Na3VOS3 in Pnma, #62, temperature: 80 by r2SCAN+rVV10 → LTC in the direction of easiest heat flow at 80 K from the phonon Boltzmann equation at the r2SCAN level 10.02 W/(m·K), lattice contribution to the thermal conductivity at 80 K (directional average, single isotope per element, r2SCAN + BTE) 7.47 W/(m·K), four-phonon scattering fraction for heat-carrying modes at 80 K from the Boltzmann transport equation with r2SCAN 4.4 %, cutoff MFP giving half of the total lattice thermal conductivity at 80 K by the BTE with the r2SCAN meta-GGA 147.1 nm, κph,a (80 K, r2SCAN BTE) 10.02 W/(m·K), r2SCAN lattice thermal conductivity κL in the b direction at 80 K from the phonon Boltzmann equation 7.51 W/(m·K)